Calculated properties

Compound; Case; Theory; W-C bond length to the leaving ligand in the reactant [Å]; Total Wiberg-Mayer bond order to the dissociating ligand; Compliance-based force constant of the bond that breaks [N/m]; Bader fragment charge of the leaving ligand before dissociation [e]; Electronic dissociation energy with fragments kept at their geometries in the reactant [kJ/mol]
gas-phase reaction WPhF5 → WF5 + Ph; -; PBE0-D3(BJ); 2.102; 0.86; 253; -0.25; 352
the gas-phase reaction W(CO)5(NMe3) → W(CO)4(NMe3) + CO; -; PBE0-D3(BJ); 2.034; 0.87; 246; -0.32; 222
gas-phase reaction W(CO)5(thf) → W(CO)4(thf) + CO; thf: tetrahydrofuran; PBE0-D3(BJ); 2.037; 0.86; 238; -0.31; 222
gas-phase reaction W(CO)5(N2) → W(CO)4(N2) + CO; -; PBE0-D3(BJ); 2.045; 0.83; 239; -0.27; 220